Simulation summary

Task: estimate the DFT-LDA result for Zr5Fe4Rh (P4/mmm).
Answer: net moment 0.09 μB per atom

Q: What does r2SCAN meta-GGA give for the (110) surface of Mn2VS4 (C2/m) (9.2 Å film)?
A: The net moment is 1.57 μB per atom.

Task: estimate the DFT-LDA result for a Cu5Ni(10-10) slab (P-3m1) (slab thickness = 6.5 Å).
Answer: net moment 0.05 μB per atom

Task: estimate the WC result for a (110) film of DyAl (about 10 Å thick, with Lu for the outermost Dy).
Answer: net moment 1.19 μB per atom

Task: estimate the r2SCAN meta-GGA result for CoNi6Ti (P4/mmm).
Answer: net moment 0.53 μB per atom

Q: What does rSCAN give for Sr2CrNbO6 (Fm-3m) (remark: not the ground state)?
A: The net moment is 0.30 μB per atom.

Q: What does DFT (PBEsol) give for CFe2Mn (P2_1/c)?
A: The net moment is 0.06 μB per atom.

Task: estimate the DFT (PBEsol) result for a Co3Cu2Ni(11-20) slab (P-6m2) (slab thickness = 7.4 Å).
Answer: net moment 0.90 μB per atom

Task: estimate the HSE06 hybrid DFT result for a sheet of CaMnCl4 (P2/m) (1 layer).
Answer: net moment 0.83 μB per atom

Q: What does HISS give for Cu2Ni3Pd3Pt4 (I4/mmm) (remark: doubtful)?
A: The net moment is 0.43 μB per atom.

Task: estimate the HISS result for FeGeYb (C2/m).
Answer: net moment 0.85 μB per atom

Task: estimate the r2SCAN meta-GGA result for the (100) surface of Ti2Cu3Al (Cmmm) (8.3 Å film).
Answer: net moment 0.37 μB per atom

Q: What does r²SCAN+rVV10 give for a Ni4PdPt2(11-20) slab (R3m) (slab thickness = 6.6 Å)?
A: The net moment is 0.70 μB per atom.

Q: What does DFT (PBEsol) give for a (110) film of FePd2Zn (about 8 Å thick, with Ag for the outermost Zn)?
A: The net moment is 0.87 μB per atom.

Task: estimate the HSE06 hybrid DFT result for a MnPRh(001) slab (Pnma) (slab thickness = 3.5 Å).
Answer: net moment 1.52 μB per atom

Task: estimate the HSE06 hybrid DFT result for an AlAsC2Mn4(11-20) slab (P-6m2) (slab thickness = 4.4 Å).
Answer: net moment 1.49 μB per atom

Q: What does DFT-LDA give for an AsFe2Ni(100) slab (I4/mmm) (slab thickness = 7.0 Å)?
A: The net moment is 1.48 μB per atom.

Task: estimate the r2SCAN meta-GGA result for a CmO2(111) slab (Fm-3m) (slab thickness = 9.3 Å).
Answer: net moment 2.00 μB per atom

Q: What does DFT (PBEsol) give for a BMn2(100) slab (I4/mcm) (slab thickness = 7.5 Å) (remark: doubtful)?
A: The net moment is 0.45 μB per atom.

Task: estimate the r2SCAN meta-GGA result for a (110) film of CoCuNiTi (thickness ≈ 8 Å).
Answer: net moment 0.17 μB per atom

Task: estimate the HSE06 hybrid DFT result for a (010) film of InTi4 (film thickness ca. 8 Å, Miller indices {001} in the underlying tetragonal lattice, Al substitution at the outermost In positions).
Answer: net moment 0.48 μB per atom

Q: What does DFT (PBEsol) give for a Fe5Ga(100) slab (C2/m) (slab thickness = 3.4 Å)?
A: The net moment is 2.22 μB per atom.

Q: What does DFT (PBEsol) give for Cu2O4Zn (Fd-3m)?
A: The net moment is 0.48 μB per atom.

Q: What does HSE06 hybrid DFT give for a (100) film of Rh3Ru (approximately 8 Å thick, with Co on the outermost Ru sites)?
A: The net moment is 0.92 μB per atom.